Simulation summary

rev-vdW-DF2 run on Zr2Sn3MoSe12 in P312, no. 149 (remark: doubtful: the cell and its end members may not have kept one structure) finished: energy relative to the composition-weighted average of ZrSn2Se6 and ZrMo2Se6 in their P-31c forms = 9.340 meV atom⁻¹